zincblende GaAs (F$\bar{4}$3m), interstitial C, total spin moment of 2 μB in the 0 charge state and 1 μB in the -1 charge state by DFT-r2SCAN (remark: the spin is unsure; one vibration describes it poorly; such barriers missed their lab check, and real ones can be far lower) => classical capture barrier from the configuration-coordinate curves (electron capture at charge 0) 0.07 eV, Marcus capture barrier (electron capture at charge 0) 0.05 eV
alpha-Al2O3 (R-3c), C on O's site, net spin 0 μB at charge +4 and 1 μB at charge +3 by DFT-HSE06 (remark: it has rearranged away from the named sites; the same atoms are lower as another defect; an unsure charge correction; such barriers missed their lab check, and real ones can be far lower) => classical capture barrier from the configuration-coordinate curves (hole capture at charge +3) 0.01 eV, Marcus capture barrier (hole capture at charge +3) 0.01 eV
beta-Ga2O3 (C2/m), S on O's site next to a vacancy of Ga, on the Ga site with 4 O neighbours at a mean 1.84 Å and the O site with 3 Ga neighbours at a mean 1.87 Å, net spin 1 μB at charge 0 and 0 μB at charge -1 by DFT-r2SCAN (remark: the same atoms are lower as another defect; such barriers missed their lab check, and real ones can be far lower) => classical capture barrier from the configuration-coordinate curves (electron capture at charge 0) 0.02 eV, Marcus capture barrier (electron capture at charge 0) 0.01 eV
cubic Y2O3 (Ia-3), Ni on Y's site, on the Y site with 6 O neighbours at a mean 2.28 Å, net spin 0 μB at charge +1 and 1 μB at charge 0 by DD-r²SCAN (remark: the host also self-traps holes; from an extrapolated curve; such barriers missed their lab check, and real ones can be far lower) => classical capture barrier from the configuration-coordinate curves (hole capture at charge 0) 0.05 eV
monoclinic ZrO$_{2}$ (P2$_{1}$/c), Pt incorporated on the Zr sublattice, total spin moment of 1 μB in the -1 charge state and 0 μB in the -2 charge state, with a metastable structure in the -2 charge state by DFT-r2SCAN (remark: one charge is never the lowest (negative U); the host also self-traps holes; from an extrapolated curve; such barriers missed their lab check, and real ones can be far lower) => classical capture barrier from the configuration-coordinate curves (hole capture at charge -2) 1.05 eV
4H-SiC, Mg–B defect pair (Mg$_{\mathrm{Si}}$–B$_{\mathrm{C}}$), on the quasi-cubic site of C and the quasi-cubic site of Si, net spin 1 μB at charge -2 and 0 μB at charge -3 by DFT-r2SCAN (remark: the pair isn't bound at some charges; one charge would lose its carrier to a band; such barriers missed their lab check, and real ones can be far lower) => classical capture barrier from the configuration-coordinate curves (electron capture at charge -2) 0.12 eV, Marcus capture barrier (electron capture at charge -2) 0.12 eV
zincblende GaP, Zr incorporated on the Ga sublattice, total spin moment of 0 μB in the +1 charge state and 1 μB in the 0 charge state by DFT-HSE06 (remark: from an extrapolated curve; such barriers missed their lab check, and real ones can be far lower) => classical capture barrier from the configuration-coordinate curves (electron capture at charge +1) 1.77 eV
w-AlN, vacancy–B defect pair (Va$_{\mathrm{N}}$–B$_{\mathrm{Al}}$), total spin moment of 1 μB in the -2 charge state and 0 μB in the -3 charge state, with a metastable structure in the -2 charge state by HISS (remark: it has rearranged away from the named sites; one charge is never the lowest (negative U); the same atoms are lower as another defect; such barriers missed their lab check, and real ones can be far lower) => classical capture barrier from the configuration-coordinate curves (electron capture at charge -2) 0.00 eV, Marcus capture barrier (electron capture at charge -2) 0.00 eV